Calculated properties

| Crystal | Space group | Case | Theory | Remark | Result | experiment |
|---|---|---|---|---|---|---|
| cobalt(III) chloride | #193 | - | LDA | doubtful: it includes the strain energy of another functional's geometry | formation energy -0.83 eV/atom | - |
| rock-salt lead selenide(110) surface | #225 | t_film = 6.6 Å | PBE | - | surface energy 0.50 J/m2 | - |
| Ta4NbVN6 | #174 | - | optB88-vdW | doubtful: it includes the strain energy of another functional's geometry | formation energy -1.41 eV/atom | - |
| ordered Al0.5In0.5P0.75As0.25 | #38 | - | PBE+D3 | doubtful: it includes the strain energy of another functional's geometry | formation energy -0.40 eV/atom | - |
| Sn2TeSe3 | C2/m | - | LDA | - | volume 26.3 Å³/atom | - |
| Ga2InAsSb2 | #156 | Sn replacing Sb (next to 1 Ga and 3 In), 1 in every 8 substituted | MACE-MPA-0 (machine-learned potential) | - | substitution energy 0.50 eV | - |
| ordered Ga0.2Al0.8P0.2Sb0.8 | #160 | Pb replacing Al (site 2 of 4), 1 in every 16 substituted | MACE-MPA-0 (machine-learned potential) | - | substitution energy 0.71 eV | - |
| ordered Ta0.25Nb0.75O2 | #47 | - | r²SCAN | - | lattice constant a 2.898 Å; lattice constant b 6.981 Å; lattice constant c 6.992 Å; density 6.899 g/cm³; mean distance to the nearest neighbour 2.008 Å; mean distance from Nb to its 6 nearest neighbours 2.059 Å | - |
| Ti2Si3C5 | Cm | B substituting for C (site 1 of 5), 1 in 15 | PBE | - | calculated widest gap near the Fermi level 0.509 eV; calculated gap between filled and empty levels 0.509 eV | - |
| Ag4GeCS6 | Cm | - | PBE | doubtful | mean electronic relative permittivity 6.916; long-wavelength refractive index (mean over directions) 2.630 | - |
| ordered Al0.5InGa0.5O3 | #146 | - | PBE | - | hole mass (harmonic mean over directions) 1.689 m_e; energy of mixing from AlIn3O6 and AlGa3O6 in the R3 structure 11.14 meV/atom | - |
| Al2Cu | P-3m1 | (10-10) surface, 10.0 Å film | PET-OMat-S (machine-learned potential) | - | surface energy 1.02 J/m2 | - |
| InGaAlAs3 | #1 | neutral As-site vacancy (site 1 of 6), 24-atom supercell | PBE | - | mean outward shift of the defect site's first shell of neighbours -0.086 Å; largest shift of a host atom 0.814 Å | - |
| CoNiSi4 | #123 | neutral Co antisite on the Ni site, 24-atom supercell | PBE | - | density of states within about 0.4 eV of the Fermi level 0.223 states/eV per atom | - |
| InVC2(10-10) surface | #186 | t_film = 14.8 Å | PBEsol | - | surface energy 1.68 J/m2 | - |
| TaMoC2(100) surface | #44 | t_film = 4.4 Å | vdW-DF2 | - | density of states within about 0.2 eV of the Fermi level 0.726 states/eV per atom | - |
| ZnGeHfSnO6 | #146 | - | PBEsol | - | hole mass (harmonic mean over directions) 2.426 m_e; highest zone-centre vibration of the computed cell 734.1 cm⁻¹ | - |
| PtCoSi4(11-20) surface | #166 | t_film = 5.8 Å | PBE | - | density of states within about 0.2 eV of the Fermi level 0.459 states/eV per atom | - |
| ordered Hf0.5Ti0.5O2(100) surface | #31 | t_film = 7.8 Å | PBE | doubtful: it includes the strain energy of another functional's geometry | surface energy 0.52 J/m2 | - |
| MnP-type platinum monogermanide(001) surface | - | t_film = 15.2 Å | optB86b-vdW | doubtful: it includes the strain energy of another functional's geometry | surface energy 1.40 J/m2 | - |
| BiSb3Se2Te4 | #6 | - | PBE+D3(BJ) | - | volume 30.1 Å³/atom | - |
| MoReS4 | - | neutral S-site vacancy (next to 2 Mo and 1 Re) in a sheet, 36-atom supercell, referenced to the pure elements | r²SCAN | doubtful: it includes the strain energy of another functional's geometry | formation energy 1.02 eV | - |
| hcp ruthenium(0001) surface | - | t_film = 8.5 Å | PBE | - | work function 4.99 eV | work function 5.52 eV (single crystal, (0001) face, photoemission) |
| B2 MgY(110) surface | - | t_film = 13.4 Å | SevenNet-0 (machine-learned potential) | - | surface energy 0.63 J/m2 | - |